Computed values

compound & space group & system & theory & remark & result \\
\hline
the gas-phase reaction Ta(NtBu)(NH2)3 → Ta(NtBu)(NH2)2 + NH2 & - & - & a collision-limit estimate on ωB97M(2)//PBE0-D3(BJ) & not checked against measurements & log10 of the upper limit to the high-pressure-limit rate constant (s⁻¹) at 200 °C -28.5; log10 of the upper limit to the high-pressure-limit rate constant (s⁻¹) at 300 °C -20.3; log10 of the upper limit to the high-pressure-limit rate constant (s⁻¹) at 400 °C -14.5 \\
free-standing HfO₂ slab (parent phase: polar orthorhombic Pca21, orientation: (101), cation layers: 10) & - & uncapped clean surfaces, c-axis polar & PBEsol in Quantum ESPRESSO on r2SCAN+rVV10 geometries & not checked against measurements; includes the effect of the field from its faces' net charge; it may have no barrier to the lower form; only metastable & surface excess energy per unit area relative to the parent crystal, averaged over both sides 2.043 J/m² \\
amorphous SiO2 with 4.1 OH per nm² & - & H2 adsorbed on a full inhibitor layer of ethanol (bound by EtOH + OH* → C2H5O* + H2O; 3.4 per nm²), 1.45 nm² cell & r2SCAN+rVV10 & one patch of a glass that a learned potential made; the slab has a lower form & d_min(H_molecule–O_surface) 2.90 Å; net QTAIM (Bader) charge of the adsorbed species 0.00 e \\
bare Co(0001) & - & C atom (in C10H8Co; bonded to H, 2 C and Co; one of 8 alike) of reacted CoCp2 (split into C10H8Co (on Co) and 2 × H (on Co)), coverage 1.19 per nm² & PBEsol ΔSCF on r2SCAN+rVV10 geometries & not checked against measurements; other products may be lower & ΔBE(C 1s) vs. C bonded to 4 H in gas-phase CH₄, after adding the work function Φ of the adsorbate-free surface -1.06 eV \\
substitutional Bi on the Mo site in freestanding 2H-MoS₂ monolayer & - & - & HSE06 hybrid DFT & not checked against measurements & formation energy when neutral (from solid Bi and bcc Mo) 6.98 eV \\
ring-opening reaction of cyclo[CCCHCHCH]* to adsorbed CCHCHCHC over Rh(211) & - & - & optB88-vdW//rev-vdW-DF2 & the same calculation in rev-vdW-DF2 missed its lab check & energy barrier for the surface reaction from the adsorbed initial state 0.48 eV \\
Pca2_1 HfO₂:(La,Y) with 6.25% La and 6.25% Y on the cation sublattice and 3.12% charge-compensating V_O on the O sublattice & - & 0 GPa, Hf₂₈La₂Y₂O₆₂ quasirandom supercell, single configuration & r2SCAN+rVV10 & - & ρ 9.787 g/cm^3; effective polar phonon frequency ω_eff 281 1/cm \\
the Σ83 (119)[1-10] symmetric tilt grain boundary in rock-salt TiN & - & - & r2SCAN meta-GGA & not checked against measurements & grain boundary formation energy 2.256 J/m²; excess volume per area, ΔV/A 1.06 Å \\
tetragonal ZrO₂ in P42/nmc with La at 6.25% of the cation sites, compensating O vacancies at 1.56% and non-compensating O vacancies at 1.56% of the O sites & - & 0 GPa, Zr₃₀La₂O₆₂ quasirandom supercell, single configuration & r2SCAN meta-GGA & not checked against measurements & direction-averaged optical permittivity 5.20 \\
melt-quenched amorphous InGaZnO₄ (quench rate 270 K/ps) & - & Ga atom (bonded to 4 O at 1.80 to 1.89 Å) (the lower in coupling of 2 such), defect-free, melt-quenched sample 5 & HSE06 on r2SCAN geometries & such values missed their lab check; a learned potential made the glass & C_Q(⁷¹Ga) 16.6 MHz \\
MgO & Fm-3m & Ce on Mg's site, charge +2, no free-carrier scattering, 1e20 defects/cm³ & r2SCAN + T-matrix and Boltzmann transport & this method missed its lab check on dopants that give free carriers; the defect's scattering is probably a little low & lattice thermal conductivity reduction at 300 K 36 %; thermal resistivity increment ΔW (300 K) 11 m K/kW \\
the gas-phase ion-pair formation e⁻ + SiHI → SiI⁺ + H⁻ + e⁻ & - & - & B2GP-PLYP-D3(BJ)//ωB97X-D3(BJ) & not checked against measurements & reaction threshold energy from thermochemistry at 0 K 9.59 eV \\
(001) silicon with a SiO₂ overlayer & - & Si dangling bond (backed by three Si, a model of the Pb1 centre) near the interface, 0.6 Å into the Si from interface 2, total charge 0, reaction: Si-H + NH3 → Si-NH2 + H2 & RPBE & one path at one site in one model; an end point may not be fully relaxed; not checked against measurements & relative energy of the final state (zero = neutral passivated site alone + NH₃ gas) 0.96 eV \\
cubic Ir & Fm-3m & interstitial C-C pair, supercell size: 108 sites & r2SCAN meta-GGA & not checked against measurements; may not be converged with the k-mesh & binding energy E_b in the most energetically favorable arrangement identified (positive values indicate attraction) -0.038 eV \\
GaAs & - & N–vacancy complex (N_{As}–Vac_{As}), charge -1, C1 symmetry, local vibrational mode: the 3rd highest of 3 & RPBE at r2SCAN's lattice & - & harmonic vibrational frequency (64-site supercell, single k-point) 404 1/cm \\
Os2Al3-type Ru2Al3(110) with one adsorbed N atom per cell & - & 155 Å² surface cell & r2SCAN meta-GGA & not checked against measurements & k∥-conserving fraction of electron reflection 0.64; interband reflection probability of electrons 0.40 \\
a-InGaZnO (In:Ga:Zn = 5:1:3) & - & In atom (bonded to 6 O at 2.10 to 2.30 Å), defect-free, melt-quenched sample 3 & r2SCAN meta-GGA & such values missed their lab check, which had only other elements; a learned potential made the glass & C_Q(¹¹⁵In) 208 MHz; η_Q 0.52 \\
Mg in place of one Ti atom in the top plane of the Ti(0001) surface & - & - & RPBE on rescaled rev-vdW-DF2 geometries & the same calculation in rev-vdW-DF2 missed its lab check on pure metals; magnetic, but relaxed without spin; run without spin, though it may be magnetic; reference state: magnetic, but relaxed without spin & segregation energy relative to the equivalent site 4.5 Å below the surface (negative if this site is favored) -0.79 eV \\
the gas-phase dissociation AlH2(OH2) → AlH(OH2) + H & - & - & r2SCAN-D4//ωB97X-D3(BJ) & not checked against measurements; a structure keeps a stray imaginary mode & 0 K bond dissociation energy 2.54 eV \\
gas-phase dissociative ionization e⁻ + TeH(OSiMe3) → TeH⁺ + OSiMe3 + 2 e⁻ & - & - & PBE0-D3(BJ)//ωB97X-D3(BJ) & not checked against measurements & reaction threshold energy from thermochemistry at 0 K 11.59 eV \\
attack by the O atom of aqueous NH₂OH on HfO₂ (modeled by the Hf(OH)₃-OHf(OH)₃ cluster) with rupture of the Hf–O bond & - & extra explicit waters: 3, etchant: 1 M, path: new group binds to the metal first & ωB97M-V/SMD//B3LYP-D4 & this method missed its lab check; the change with temperature is unreliable; the metal has fewer neighbors than in many solids, so may react far more easily than its film; the metal may hold too few waters; ωB97M-V's barriers on metals are below measured ones; forms with a further bridge, which can be much lower, were left out & effective activation Gibbs energy at 80 °C (maximum rise above the lowest preceding minimum, reactants and off-path minima included) 78.0 kJ mol⁻¹; log10 of the per-bond transition state theory rate in s⁻¹ at 80 °C in 1 M etchant 1.3 \\
OH-terminated amorphous Al₂O₃ (7.2 OH nm⁻²) & - & bis(cyclopentadienyl)dimethylhafnium adsorbed, 1.11 nm² supercell & transition-state theory on HSE06-D3(BJ)//r2SCAN+rVV10 & not checked against measurements; includes a surface proton's move; one patch of a glass that a learned potential made; the slab has a lower form & Arrhenius desorption activation energy of the intact molecule at 250 °C 0.96 eV; log10 k_des (k_des in s⁻¹) for desorption of the intact molecule at 150 °C 8.3; log10 k_des (k_des in s⁻¹) for desorption of the intact molecule at 250 °C 10.5; log10 k_des (k_des in s⁻¹) for desorption of the intact molecule at 350 °C 12.0; log10 k_des (k_des in s⁻¹) for desorption of the intact molecule at 450 °C 13.0 \\
MoO₂Cl⁻ + Br dissociation channel of electron attachment to an isolated MoO₂ClBr molecule & - & - & ωB97M-V//ωB97X-D3(BJ) & not checked against measurements; a ground state's spin is unsure & reaction threshold energy from thermochemistry at 0 K 0.83 eV \\
unimolecular gas-phase decomposition of IrH(PF₃) to IrH + PF₃ & - & - & PBE0-D3(BJ)//ωB97X-D3(BJ) & not checked against measurements; includes a large, rough spin-orbit shift & 0 K bond dissociation energy 2.29 eV \\
amorphous ternary oxide containing gallium and zinc in a mole ratio of 2 to 1 & - & O atom (bonded to 2 Ga and 1 Zn at 1.89 to 2.03 Å), defect-free, melt-quenched sample 1 & LAK on r2SCAN geometries & such values missed their lab check; a learned potential made the glass & electric quadrupole coupling constant C_Q of the O-17 nucleus 3.63 MHz \\
gaseous YOF⁻ & - & doublet, anion of: fluorooxoyttrium & ωB97X-D3(BJ) & - & Hirshfeld partial charge on yttrium 0.16 e; Hirshfeld partial charge on oxygen -0.71 e; Hirshfeld partial charge on fluorine -0.45 e; spin population (Hirshfeld) of the yttrium atom 0.99; spin population (Hirshfeld) of the oxygen atom 0.00; spin population (Hirshfeld) of the fluorine atom 0.01 \\
one rhodium atom incorporated on the scandium sublattice of Al₃Sc at 0.2 Å below the Al/Sc-terminated (111) face & - & - & r2SCAN+rVV10 on rescaled rev-vdW-DF2 geometries & the same calculation in rev-vdW-DF2 missed its lab check on pure metals & substitutional formation energy E_form (Rh supplied by solid rhodium, Sc removed to solid scandium) 0.16 eV; segregation energy relative to the equivalent site 4.9 Å below the surface (negative if this site is favored) -0.95 eV \\
interstitial N₂ in amorphous InGaZnO_x (In:Ga:Zn = 5:1:6) & - & site beside a cavity, molecular N₂ when q = 0, metal-bonded through only one N, N–Zn bond length 2.43 Å, n-type limit with E_F at the CBM, vs. N₂ gas & HISS & a learned potential made the glass; not checked against measurements; without dispersion; one site in one model & energy required to form the defect in charge state 0 0.81 eV \\
LaF₃ (0001) surface & - & ligand transfer F* + TiCl4 → Cl* + TiFCl3, which hands Cl to a top La atom (originally bonded to 9 F), 1.33 nm² surface cell & transition-state theory on ωB97M-V//r2SCAN+rVV10 & r2SCAN+rVV10 missed its lab check on barriers; a higher saddle may lie on the way; other bonds change too; the products lie above the transition state; the saddle may be that of another motion & log10 of the first-order rate constant in s⁻¹ for reaction of the adsorbed reactant at 150 °C 7.3; log10 of the first-order rate constant in s⁻¹ for reaction of the adsorbed reactant at 250 °C 8.2; log10 of the first-order rate constant in s⁻¹ for reaction of the adsorbed reactant at 350 °C 8.9 \\
reaction Co(CH3C(CH2)CH3)Cl* → CoCl* + CH3C(CH2)CH3* on Al/Co-terminated CoAl(110) & - & - & harmonic transition-state theory on RPBE//rev-vdW-DF2 & the program warned about an electronic state; the saddle has no imaginary mode on a rigid slab & log10(k_rev/s⁻¹) at 300 °C, per site at unit coverages 0.9 \\
hexagonal La₂O₃ & - & Al–F complex (Al_{La}–F_{O}), minimum-energy configuration at every charge state & HSE06 hybrid DFT & the supercell may bias an open shell's anisotropy; unreliable, as a carrier is only weakly bound; not checked against measurements & Fermi level above E_V at which the stable charge state changes between +1 and 0, for a hydrostatic volume change of -1.5% 4.718 eV; Fermi level above E_V at which the stable charge state changes between +1 and 0, for a hydrostatic volume change of +1.5% 4.687 eV; defect level E(+1/0) − E_v, (001) biaxial strain of -2% 4.783 eV; defect level E(+1/0) − E_v, (001) biaxial strain of +2% 4.537 eV; Fermi level above E_V at which the stable charge state changes between +1 and 0, for the lowest-energy defect orientation at -1% strain under uniaxial stress along [100] 4.674 eV; Fermi level above E_V at which the stable charge state changes between +1 and 0, for the lowest-energy defect orientation at +1% strain under uniaxial stress along [100] 4.688 eV \\
gas-phase ion-pair formation e⁻ + GeMeBr2 → GeMeBr⁺ + Br⁻ + e⁻ & - & - & B2GP-PLYP-D3(BJ)//ωB97X-D3(BJ) & not checked against measurements & reaction threshold energy from thermochemistry at 0 K 7.45 eV \\